DFT results

Ti2CoAl3 (space group P63/mmc)
functional: r²SCAN
shortest Co–Al bond length: 2.46 Å
shortest Ti–Al bond length: 2.87 Å